According to PBEsol+SOC + Landauer transport, P at the Σ11 (113)[1-10] symmetric tilt grain boundary in fcc Ir (substituting for Ir, 2.72 solute atoms per nm²) (remark: the same calculation in r2SCAN missed its lab check on pure metals' clean boundaries; the solute changed the boundary's structure; may not be converged) has a solute-induced increase in specific grain boundary resistance of 0.179 fΩ m², a resistance-area product of 0.508 fΩ m², a mean electron reflectance of 49.6 % and a Landauer conductance divided by cross-sectional area of 0.9769 ×10¹⁵ S/m².

According to ωB97M-V/SMD//B3LYP-D4, the aqueous-phase silicon–carbon bond oxidation of Si(OH)3-CH3 (a model cluster for a low-dielectric-constant organosilicate) with H2O2 as the oxidant (with 3 extra water molecules treated explicitly, 1 mol L⁻¹ etchant, oxidation via a multistep mechanism) (remark: this method missed its lab check) has a relative Gibbs energy of the pre-reactive complex (25 °C, separated reactants as zero) of 19.0 kJ/mol, a G(adduct intermediate) − G(separated reactants) at 25 °C of 106.0 kJ/mol and a Gibbs energy ΔG of the post-reactive complex relative to the reactants at infinite separation (25 °C) of -317.8 kJ/mol.

According to B2GP-PLYP-D3(BJ)//ωB97X-D3(BJ), the gas-phase ion-pair formation e⁻ + CF3CH2CHF2 → CHF2CHCF3⁺ (rearranged) + H⁻ + e⁻ (parent molecule: 1,1,1,3,3-pentafluoropropane) (remark: not checked against measurements) has a thermodynamic threshold energy at 0 K of 12.96 eV.

According to r2SCAN+rVV10, polar o-phase HfO2:Ce (12.5% of cations) with the Ce atoms clustered on neighbouring sites (fully relaxed Hf28Ce4O64 supercell) has an ECN of Ce of 6.8, an average bond length lav of Ce of 2.265 Å, an ECN of Hf of 6.8, an average bond length lav of Hf of 2.136 Å, an ECN of O of 3.4 and an average bond length lav of O of 2.147 Å.